Calculated properties

Task: estimate the DFT-r2SCAN result for ZnScInO4 (Imma).
Answer: bulk over shear modulus 2.32, longitudinal sound speed 6.72 km/s, transverse sound speed 3.52 km/s, mean sound speed 3.94 km/s, Debye temperature 508 K and minimum lattice thermal conductivity 1.4 W/(m K)

Q: What does DFT-r2SCAN give for Sr2BiAlO6 (P2_1/c, No. 14)?
A: The mean Bader basin volume (Sr) is 15.6 Å³, the mean Bader basin volume (Bi) is 11.7 Å³, the mean Bader basin volume (Al) is 3.3 Å³ and the mean Bader basin volume (O) is 13.2 Å³.

Task: estimate the r²SCAN+U result for Mn3VSb2(PO4)6 (R3, No. 146).
Answer: other spins edge below the valence band top 0.04 eV and other spins edge above the conduction band bottom 0.04 eV

Task: estimate the DFT-r2SCAN result for Sr2Mg6Ag3 (P-62m, No. 189).
Answer: absorption of a small sphere in water (400 to 700 nm) 24 μm²/μm³ and absorption of a small sphere in water (700 to 1350 nm) 2.4 μm²/μm³

Task: estimate the r²SCAN+U result for CaFe4O6 (Cmcm, No. 63).
Answer: mean Bader charge (Ca) 1.58 e, mean Bader charge (Fe) 1.65 e and mean Bader charge (O) -1.36 e

Q: What does DFT-r2SCAN give for Sc11Mg13 (Cmmm)?
A: The magnetic moment is 0.0 μB/atom.

Task: estimate the r²SCAN+U result for LaCrGeO5 (Pbam, No. 55).
Answer: magnetic moment 0.0 μB/atom

Q: What does DFT-r2SCAN give for Sc2Ru3Ga3 (Pmmm, No. 47)?
A: The resistivity times mean free path along worst axis is 19.5 ×10⁻¹⁶ Ω m².

Q: What does DFT-r2SCAN give for the 121Sb Mössbauer spectrum of Ag3SbF12 (P-1, No. 2)?
A: The isomer shift against InSb (Sb) is 9.81 mm/s, the quadrupole coupling (Sb) is 2.46 mm/s, the field gradient Vzz (Sb) is -5.61 ×10²¹ V/m² and the field gradient's asymmetry (Sb) is 0.53.

Task: estimate the DFT-r2SCAN result for V4SnC2As (P-6m2, No. 187).
Answer: shear modulus 94.9 GPa, Young's modulus 240 GPa, Poisson ratio 0.26, density 6.92 g/cm³, hydrostatic bulk modulus 169 GPa and universal anisotropy index 0.00

Q: What does DFT-r2SCAN give for CaPd2Ag (P4/mmm, No. 123)?
A: The bulk modulus is 97 GPa.

Task: estimate the r²SCAN+rVV10 result for SiS2 (P2_1/c, No. 14).
Answer: bulk over shear modulus 1.73, longitudinal sound speed 3.62 km/s, transverse sound speed 2.07 km/s, mean sound speed 2.30 km/s, Debye temperature 239 K and minimum lattice thermal conductivity 0.53 W/(m K)

Task: estimate the r²SCAN+U result for Li5CrBr4Cl4 (Cmmm, No. 65).
Answer: largest spin moment within a sphere 2.82 μB

Task: estimate the DFT-r2SCAN result for CrRu2Zn (P4/mmm).
Answer: colour CIELAB (L*) 83, colour CIELAB (a*) 4, colour CIELAB (b*) -1 and colour CIELAB (C*) 4

Task: estimate the DFT-HSE06 result for CrSbTe3 (Pnma).
Answer: calculated least direct gap 1.01 eV and calculated band gap with spin-orbit coupling 0.83 eV

Q: What does DFT-r2SCAN give for Cs2SrP4O12 (I-4, No. 82)?
A: The mean Bader charge (Cs) is 0.91 e, the mean Bader charge (Sr) is 1.75 e, the mean Bader charge (P) is 3.85 e and the mean Bader charge (O) is -1.58 e.